{"formula": "Si-Si bond cleavage in SiH2F-SiH3 (a cluster model of silicon) by OH⁻ in aqueous solution", "case": "with 3 extra explicit water molecules and 1 M etchant, via an associative route", "xc": "PBE0-D3(BJ)/SMD//B3LYP-D4", "remark": "this method missed its lab check; in ωB97M-V/SMD it lies below a neighboring minimum, so is no barrier from that side", "Gibbs energy of the third transition state relative to the separated reactants (H transfer, 25 °C) [kJ/mol]": -7.3}
{"formula": "Ga–As bond cleavage in Ga(OH)2(H2O)-AsH2 (a cluster model of GaAs) by H3PO4 in aqueous solution", "case": "2 extra explicit H2O, [etchant] = 1 M, incoming ligand coordinates to the metal first", "xc": "ωB97M-V/SMD//B3LYP-D4", "remark": "this method missed its lab check; in ωB97M-V/SMD it lies below a neighboring minimum, so is no barrier from that side; includes the metal's uptake of water; the metal may hold too few waters", "Gibbs energy of the third transition state relative to the separated reactants (Ga-As breaks, 25 °C) [kJ/mol]": -10.9}
{"formula": "the aqueous cleavage of the Si-N bond of SiF3-NHSiH3 (a cluster model of silicon nitride) by OH⁻", "case": "3 further explicit waters, etchant at 1 mol/L, associative path", "xc": "PBE0-D3(BJ)/SMD//B3LYP-D4", "remark": "this method missed its lab check; in ωB97M-V/SMD it lies below a neighboring minimum, so is no barrier from that side", "Gibbs energy of the third transition state relative to the separated reactants (H transfer, 25 °C) [kJ/mol]": -22.9}
{"formula": "H2PO4⁻-assisted hydrolysis of the Si–O bond in Si(OSiH3)2(OH)-OSiH3 (SiO2 cluster model) in aqueous solution", "case": "with 3 extra explicit water molecules and 1 M etchant, via an associative route", "xc": "LC-ωPBE-D3(BJ)/SMD//B3LYP-D4", "remark": "this method missed its lab check; in ωB97M-V/SMD it lies below a neighboring minimum, so is no barrier from that side", "Gibbs energy of the third transition state relative to the separated reactants (H transfer, 25 °C) [kJ/mol]": 52.3, "Gibbs energy of the fourth transition state relative to the separated reactants (Si-O breaks, 25 °C) [kJ/mol]": 55.7}
{"formula": "the aqueous cleavage of the Si-O bond of SiF3-OSi(OH)3 (a cluster model of SiO2) by HF2⁻", "case": "3 further explicit waters, etchant at 1 mol/L, associative path", "xc": "ωB97M-V/SMD//B3LYP-D4", "remark": "this method missed its lab check; in ωB97M-V/SMD it lies below a neighboring minimum, so is no barrier from that side", "Gibbs energy of the third transition state relative to the separated reactants (H transfer, 25 °C) [kJ/mol]": -48.8}
{"formula": "aqueous cleavage of the Si-Ge bond of Si(OSiH3)3-GeH3 (a cluster model of SiGe under its native oxide) by water", "case": "associative route in pure H₂O, 3 explicit waters in addition to the reactants", "xc": "PBE0-D3(BJ)/SMD//B3LYP-D4", "remark": "this method missed its lab check; in ωB97M-V/SMD it lies below a neighboring minimum, so is no barrier from that side", "Gibbs energy of the third transition state relative to the separated reactants (H transfer, 25 °C) [kJ/mol]": 43.8}
{"formula": "the aqueous oxidation of the Ge-Si bond of Ge(OSiH3)3-SiH3 (a cluster model of SiGe under its native oxide) by HO2⁻", "case": "3 further explicit waters, etchant at 1 mol/L, multistep oxidation", "xc": "ωB97M-V/C-PCM//B3LYP-D4", "remark": "this method missed its lab check; in ωB97M-V/SMD it lies below a neighboring minimum, so is no barrier from that side", "Gibbs energy of the third transition state relative to the separated reactants (Ge-Si breaks, 25 °C) [kJ/mol]": -20.3}
{"formula": "cleavage of the Si-N bond in Si(OH)3-NHSiH3 (Si3N4 cluster model) by aqueous F⁻ in the presence of NH4⁺", "case": "with 3 extra water molecules treated explicitly, 1 mol L⁻¹ preassembled etchant, via an associative pathway", "xc": "LC-ωPBE-D3(BJ)/SMD//B3LYP-D4", "remark": "this method missed its lab check; in ωB97M-V/SMD it lies below a neighboring minimum, so is no barrier from that side", "Gibbs energy of the third transition state relative to the separated reactants (Si-N breaks and H transfer, 25 °C) [kJ/mol]": 25.0}